{"compound": "CrO", "space_group": "Pmmn", "method": "r2SCAN+U", "calculated direct gap Eg^dir [eV]": 2.08}
{"compound": "Zr2Se(10-12) slab", "space_group": "#194", "method": "r2SCAN+rVV10", "work function [eV]": 3.62}
{"compound": "CuAu-ordered AgInSe2", "space_group": "P-4m2", "method": "r²SCAN", "E_f [eV per atom]": -0.52, "expt.": "AgInSe2 (I-42d): formation enthalpy = -241.8 kJ/mol, or -0.6265 eV/atom"}
{"compound": "ScHf2N3(0001) slab", "space_group": "#164", "system": "sites: 1", "method": "RPA, on RPBE's structures", "E_ads(H) from the RPA [eV]": -1.34}
{"compound": "TiS", "space_group": "Fm-3m", "method": "r²SCAN", "net magnetic moment μ [μB per atom]": 0.00}
{"compound": "PbSi4Te4Se", "space_group": "#160", "method": "HSE", "calculated direct gap Eg^dir [eV]": 0.35, "calculated band gap with SOC [eV]": 0.10}
{"compound": "lithium niobate-type magnesium titanium trioxide(10-14) slab", "method": "r²SCAN", "surface energy γ [J/m²]": 1.49}
{"compound": "Y3PTe3", "space_group": "P21/m", "method": "r2SCAN+rVV10", "calculated electronic band gap [eV]": 0.00}
{"compound": "CdTi3N2", "space_group": "#194", "method": "r²SCAN", "surface energy of the easiest face's energetically favored termination at the upper limit of the N chemical potential [J/m²]": 0.71, "work function of the most stable termination of the lowest-energy surface in the N-rich limit [eV]": 4.47}
{"compound": "AgZn3InS5", "space_group": "#20", "system": "neutral zinc vacancy (V_Zn)", "method": "r²SCAN", "ΔM_tot per vacancy [μ_B]": 0.00}
{"compound": "Ni5Pt2(31-1) slab", "space_group": "#12", "method": "r²SCAN", "remark": "on (31−1), next to Ni and Pt", "Ea(H2* dissociation, r2SCAN) [eV]": 0.08, "H2 dissociated-state energy with the fragments next to each other (r2SCAN meta-GGA) [eV]": -0.86, "transition-state (TS) energy for H2 splitting at the r2SCAN level [eV]": -0.20}
{"compound": "Fe4CoIn2(01-18) slab", "space_group": "#166", "method": "r²SCAN", "work function [eV]": 4.19}
{"compound": "FeGa2(PO4)3", "space_group": "#5", "method": "r2SCAN+U", "incompressibility [GPa]": 36}
{"compound": "Ti2InN", "space_group": "#194", "system": "oxygen at an interstitial site (O_i)", "method": "r²SCAN", "O binding energy (one added atom) [eV]": 2.83, "change in cell volume induced by one extra oxygen atom [Å³]": 10.9, "difference in total cell magnetic moment (with minus without one interstitial O atom) [μ_B]": 0.00}
{"compound": "Ca4Ti4O11(100) slab", "space_group": "#1", "method": "r²SCAN", "surface energy γ [J/m²]": 1.13}
{"compound": "Hf2Nb2C3", "space_group": "C2/m", "system": "(31-1) surface", "method": "RPBE", "remark": "on (31−1), next to Hf and Nb", "RPBE activation energy for CO* dissociation [eV]": 0.56, "DFT-RPBE transition state energy for dissociative chemisorption of CO [eV]": -1.285}